Computed values

When the etch step (*Ge)GeCl3 + *Ge-Cl → *Ge-*Ge + GeCl4(g), where the two that stay were already bonded before the step (GeCl4 leaving, with a neighbour's Cl; once the site has reacted with 2 HCl) on Ge(100)-(2×1), with one Cl on each dimer atom (1.28 nm² cell) is calculated with r²SCAN+rVV10 (remark: includes the strain of a crowded layer), the germanium-chlorine distance in the transition-state geometry, for the bond that forms is 2.44 Å, the interatomic Ge-Cl distance in the activated complex (bond cleaved by the reaction) is 2.32 Å, the Ge-Ge distance at the transition state, a bond that the reaction breaks is 3.80 Å and the lower bound on the magnitude of the transition-state imaginary frequency is 98 cm-1. We ran r²SCAN+rVV10 on the etch step (*Si)2GeCl2 + HCl(g) → (*Si)GeCl3 + *SiH (HCl breaking the Ge-Si back bond; once the site has reacted with 1 Cl2) on Si0.5Ge0.5(100)-(2×1) surface, each dimer atom capped by one Cl (starting geometry around one Ge atom: Ge-Cl bonds of 2.14 and 2.24 Å, Ge-Si bonds of 2.37 and 2.46 Å, in a cell of 1.22 nm²) (remark: includes the strain of a crowded layer; one random arrangement of the alloy) and found that its germanium-chlorine distance in the transition-state geometry, for the bond that forms is 2.54 Å, its silicon-hydrogen distance in the transition-state geometry, for the bond that forms is 2.77 Å, its interatomic Cl-H distance in the activated complex (bond cleaved by the reaction) is 1.31 Å, its interatomic Ge-Si distance in the activated complex (bond cleaved by the reaction) is 3.91 Å and its lower bound on the magnitude of the transition-state imaginary frequency is 294 cm-1. When the etch step (*Si)GeCl3 + Cl(g) → *Si• + GeCl4(g) (Cl• breaking the last Ge-Si back bond, from the Ge side) on Si(111) with one H on each top Si atom (surface area of 1.15 nm² per cell) is calculated with r²SCAN+rVV10 (remark: the saddle covers only a later part of the step), the germanium-chlorine distance in the transition-state geometry, for the bond that forms is 2.17 Å, the interatomic Ge-Si distance in the activated complex (bond cleaved by the reaction) is 2.79 Å and the lower bound on the magnitude of the transition-state imaginary frequency is 248 cm-1.